Computed values

[B2GP-PLYP-D3(BJ)//ωB97X-D3(BJ)] dissociative electron attachment to gas-phase ZrF(NH₂) yielding F⁻ and Zr(NH₂) (remark: not checked against measurements; a ground state's spin is unsure; spin-contaminated): thermochemical threshold energy at 0 K = 3.32 eV
[rev-vdW-DF2] clean (-111) surface of monoclinic HfO₂, ordered monolayer of the phosphonic acid C18H39O3P (R-PO(OH)2 → RPO3H* + H*, R = octadecyl, H* on a surface anion), grafting density 4.58 molecules/nm², 2 per simulation cell (remark: this kind of calculation missed its lab check; such tilts were far too large; a proton has passed between the heads, so the equation gives their average form): mean tilt of the tails from the surface normal = 39 degrees
[ωB97M-V//ωB97X-D3(BJ)] gas-phase dissociation Mo(CO)5(CNMe)⁺ → Mo(CO)4(CNMe)⁺ + CO, CNMe: methyl isocyanide (remark: not checked against measurements; far from the other functionals): dissociation energy at 0 K = 1.43 eV
[HSE06 on r2SCAN geometries] bare amorphous InGaZnO4, recoil ejection of O from the surface, kick along the outward normal to the O atom, which has 1 O-In and 1 O-Ga bonds to the surface and is outermost, 1.16 nm² cell at 0 K (remark: not checked against measurements; a learned potential made the glass): frozen-atom removal energy (to take neutral O far away with every atom frozen) = 5.41 eV
[RPBE//rev-vdW-DF2] Cl transfer from ScCp2Cl* to Al(CH₃)₂Cl* to form ScCp2* and Al(CH₃)₂Cl₂* on Al/Sc-terminated Al₃Sc(111) (remark: the path may rise further; only an estimate, as no saddle converged; further bonds break past the saddle): activation barrier from the separately adsorbed reactants = 0.92 eV
[r2SCAN] TiB₂ (titanium diboride) in P6/mmm, Oᵢ, most stable position, O coordination: 1 B, O source: O₂(g) (remark: not checked against measurements): solution energy (without zero-point energy) = 2.44 eV, solution energy (with zero-point energy) = 2.52 eV
[r2SCAN-D4//PBE0-D3(BJ)] gas-phase reaction Sr(acac)2 → Sr(acac) + acac, acac: acetylacetonato (remark: not checked against measurements): bond dissociation enthalpy at 298 K = 479.6 kJ/mol
[harmonic transition-state theory on optB88-vdW//rev-vdW-DF2] elementary step CH₃NHCHCH₂* + * → CH₃NHCCH₂* + H* on Ru(0001) (remark: the same calculation in rev-vdW-DF2 missed its lab check on barriers): log10 of the forward rate constant in s⁻¹ (200 °C) = 10.5, log10 of the forward rate constant in s⁻¹ (300 °C) = 11.0, log10 of the forward rate constant in s⁻¹ (400 °C) = 11.4, log10 of the backward rate constant in s⁻¹ (300 °C, per site at unit coverages) = 7.3, log10 of the reaction probability per collision from the gas (300 °C) = 0.0
[RPBE] a 4-atom Co cluster on bare RuO2(110), lowest form found, unreacted with the surface (remark: the same calculation in r2SCAN+rVV10 missed its lab check; the slab's magnetism may be an artefact): binding energy per atom against isolated adatoms (positive if bound) = 0.38 eV, energy per atom relative to the bulk metal = 1.01 eV, binding energy per atom against free atoms (positive if bound) = 3.34 eV
[r2SCAN on PBEsol geometries] RuAl (ruthenium aluminide) in Pm-3m, randomly distributed substitutional Cl on Ru sites, 2.8 defects per 100 lattice sites, i.e. 6% of the Ru sublattice: rough share of the projected density of states at the Fermi level (on Ru) = 99 %, rough share of the projected density of states at the Fermi level (on Al) = 0.0 %, rough share of the projected density of states at the Fermi level (on Cl) = 1 %
[HSE06] Si dangling bond back-bonded to two Si and one O near the Al₂O₃/Si(001) interface, 0.6 Å into the Si from interface 1, the upper (001) face of Si against Al2O3, total charge +1, reaction: Si-H + H in a bond of the channel → bare Si + H2 (remark: one path at one site in one model; an end point may not be fully relaxed; the path dips below its end; this method missed its lab check): energy of the final state relative to the neutral dangling bond alone, H2 in the gas and a hole at the valence edge of Si = -0.35 eV
[RPBE//rev-vdW-DF2] WCl₂ (tungsten(II) chloride) in Cmce (remark: not checked against measurements): harmonic free energy of formation at 200 °C (from solid W and Cl2 gas at 1 bar) = -0.397 eV/atom, harmonic free energy of formation at 300 °C (from solid W and Cl2 gas at 1 bar) = -0.343 eV/atom, harmonic free energy of formation at 400 °C (from solid W and Cl2 gas at 1 bar) = -0.290 eV/atom
[r2SCAN+rVV10//rev-vdW-DF2] *Ta(NH₂)F₄ + *H → *Ta(NH₂)F₃ + *HF step over N-terminated ε-phase TaN(10-11) (remark: the same calculation in rev-vdW-DF2 missed its lab check; a reactant or product has no intact minimum): activation barrier from the separately adsorbed reactants = 2.54 eV
[HISS] wurtzite aluminum nitride, B_Al, spin state with total moment 1 μB for defect charge +1 and 0 μB for defect charge 0 (remark: such values missed their lab check): vertical emission energy if radiative (electron capture at charge +1) = 3.97 eV, vertical photoionization energy (hole release from charge +1) = 2.64 eV
[r2SCAN+rVV10] layered hexagonal phase of GaN with an yttrium cation fraction of 33.3%, constrained to stay flat, film constrained in plane to the (0001) net of the wurtzite phase, equibiaxial strain -2%, alloy modeled by one Ga₃₂Y₁₆N₄₈ SQS (remark: not checked against measurements): lattice constant a = 3.330 Å, lattice constant c = 5.626 Å
[ωB97X-D3(BJ)] gaseous TaCl5(CO)⁺, doublet, cation of: carbonylpentachlorotantalum: Hirshfeld charge on the Ta atom = 0.59 e, least positive Hirshfeld charge on one Cl atom = 0.01 e, most positive Hirshfeld charge on one Cl atom = 0.09 e, Hirshfeld charge on the carbonyl ligand = 0.19 e, Hirshfeld spin population on the Ta atom = 0.01, lowest Hirshfeld spin population on one Cl atom = 0.00
[r2SCAN+rVV10] clean silicon (001) surface with a 2×1 reconstruction, reaction GeH3Cl(g) → GeH3* + Cl* (dissociative adsorption; the two halves go to facing atoms of two dimer rows) at whichever two nearby dimer atoms give the lowest path (bare Si and bare Si), lateral cell area of 2.36 nm²: zero-point correction to the adsorption energy before reaction = 0.02 eV
[PBEsol (partly with r2SCAN force constants) + T-matrix and Boltzmann transport] 4H-silicon carbide, Er_Si, 4H structure, k site of the Si sublattice, defect charge -1, 1e20 defects per cm³, BTE-RTA at 300 K, phonon-carrier scattering excluded (remark: the same calculation in r2SCAN missed its lab check on dopants that give free carriers; the defect's scattering is probably a little low; from a small supercell, whose images affect the defect strongly): phonon frequency (below which 50% of the heat is carried) = 5.8 THz, phonon mean free path (below which 50% of the heat is carried) = 83 nm
[PBEsol on r2SCAN+rVV10 geometries] Ba-alloyed SrTiO₃ perovskite with 4 Ba on the Sr sublattice per 8 formula units, one quasi-random cell, (001) film clamped to the lattice of SrMoO3, space group Cc, pseudocubic axes a ≤ b (remark: this method missed its lab check; for one orientation of the dopants): optical permittivity along a = 6.04, optical permittivity along b = 6.04, optical permittivity along c = 6.25
[r2SCAN] amorphous In-Ga-Zn oxide (In:Ga:Zn = 2:1:1), In atom (bonded to 6 O at 2.15 to 2.27 Å), defect-free, quenched sample 1 (remark: such values missed their lab check, which had only other elements; a learned potential made the glass): quadrupole coupling C_Q of ¹¹⁵In = -139 MHz, field-gradient asymmetry η = 0.61
[B2GP-PLYP-D3(BJ)//ωB97X-D3(BJ)] gas-phase dissociation SiMe2F(NHSiMe3) → SiMe2F + NHSiMe3 (remark: not checked against measurements): bond dissociation energy at 0 K = 5.15 eV
[HSE06] α-alumina, Fe_Al, charge 0, spin 5/2, about C3 symmetry, nucleus: Fe with 6 O at 1.92 to 2.07 Å, part of the defect and with the most spin (remark: transition-metal guests' couplings missed their lab check; the orbital term is left out, and may be large): principal ⁵⁷Fe hyperfine value (smallest in size) = -20.4 MHz, principal ⁵⁷Fe hyperfine value (middle in size) = -20.4 MHz, principal ⁵⁷Fe hyperfine value (largest in size) = -20.7 MHz, core-polarization part of the isotropic ⁵⁷Fe hyperfine coupling = -29.6 MHz
[RPBE//r2SCAN+rVV10] (0001)-oriented β-Si₃N₄ covered by NH₂ and NH species at respective areal densities of 6.0 and 6.0 per nm², etch step (*N)SnF3 + HCl(g) → *NH + SnClF3(g) (HCl breaking the last Sn-N back bond; once the site has reacted with 2 HF; Sn in place of the reacting Si atom; the site also has a dative bond to *NH; the site also has a dative bond to *NH2), 1.50 nm² slab model (remark: r2SCAN+rVV10 missed its lab check on barriers; a higher saddle may lie on the way; the saddle covers only a later part of the step): activation barrier (from the adsorbed state) = 0.98 eV, transition-state energy (relative to the separated reactants) = 0.76 eV, overall barrier (largest rise from any state to a later one, desorption included) = 0.98 eV
[r2SCAN with semicore states] amorphous phase of In-Ga-Zn-O with 4:2:3 cation stoichiometry, In atom (bonded to 5 O at 2.11 to 2.19 Å), undefected host, quenched structure no. 5 (remark: such values missed their lab check, which had only other elements; a learned potential made the glass): quadrupole coupling C_Q of ¹¹⁵In = 223 MHz
[PBEsol ΔSCF on r2SCAN+rVV10 geometries] Mo(110) slab with a p(2×1) array of O adatoms in threefold-coordinated hollows (½ monolayer), surface Mo atom (bonded to O and 10 Mo, and to 2 O of the adsorbate; 1.1 Å below the adsorbate-free surface's top heavy atom) beside reacted acetylacetone (enol) (split into C5H7O2 (on Mo) and H (on Mo)), adsorbed at a surface density of 0.89 × 10¹⁴ per cm² (remark: its lab check passed, but had no case like this; other products may be lower): core-level Mo 3d5/2 binding energy (from the Fermi level, calibrated to one measured line) = 228.38 eV, core-level Mo 3d5/2 binding-energy shift (relative to the substrate's own line) = 0.48 eV
[B2GP-PLYP-D3(BJ)//ωB97X-D3(BJ)] gas-phase diatomic BiO dissociating to Bi + O (remark: not checked against measurements): bond dissociation energy at 0 K = 3.77 eV
[scalar-relativistic PBE0] an isolated pair of neutral Cd atoms, lowest electronic state found, head-on collision, by centre-of-mass energy (remark: not checked against measurements): distance of closest approach (at 1000 eV) = 0.713 Å, distance of closest approach (at 3000 eV) = 0.516 Å
[scalar-relativistic MP2] pair of neutral N and Ca atoms in vacuum, collision treated classically, repulsive wall only, lowest state found, as a function of relative translational energy (remark: not checked against measurements; less sure, as one determinant describes the pair poorly): momentum-transfer cross section (at 100 eV) = 2.02 Å²
[HSE06 + transition-state theory with a kT/h prefactor] SiO₂ on Si₀.₇₅Ge₀.₂₅(001) coherently strained to Si, Si dangling bond (backed by two Si and one Ge, a centre of the Pb family) near the interface, 0.9 Å into the Si0.75Ge0.25 from interface 1, total charge +1, reaction: Si-H + H on an anion → bare Si + H2 (remark: one path at one site in one model; an end point may not be fully relaxed; the reactants have a lower arrangement; this method missed its lab check): log10 of the zero-point-corrected forward rate per second (at 125 °C) = 6.3, log10 of the zero-point-corrected forward rate per second (at 400 °C) = 9.3
[r2SCAN] amorphous In-Ga-Zn oxide (In:Ga:Zn = 3:1:1), 11 O atoms (those within 4 Å of the defect) at interstitial H (charge -1; as H on metal; nearest metals Ga at 1.7 Å, In at 1.8 Å, Zn at 2.7 Å, In at 3.2 Å and In at 3.3 Å) (remark: not checked against measurements; a learned potential made the glass; usually not the lowest form at this charge; without the cell's charged background, about 0.2 eV higher per unit of positive charge): mean initial-state O 1s binding-energy shift (relative to the same atoms without the defect) = -0.20 eV
[HSE06 on r2SCAN geometries] amorphous In-Ga oxide (In:Ga = 1:2), Ga atom (bonded to 4 O; 3.55 Å from the defect) at an O vacancy holding one H (charge -1; as H on metal; the missing O was bonded to 1 In and 3 Ga; nearest metals In at 2.0 Å, Ga at 2.1 Å, Ga at 2.2 Å, Ga at 2.4 Å and Ga at 3.2 Å) (remark: such values missed their lab check; a learned potential made the glass; metals trap two of the electrons, and in HSE06 such forms are almost never as stable as charge +1): quadrupole coupling C_Q of ⁷¹Ga = 17.2 MHz
[rev-vdW-DF2//r2SCAN+rVV10] bulk CaF2 in Fm-3m, etch reaction CaF2(s) + 2 Hacac(g) → Ca(acac)2(g) + 2 HF(g) (remark: only r2SCAN+rVV10 has a lab check's verdict): overall reaction energy per atom removed = 3.13 eV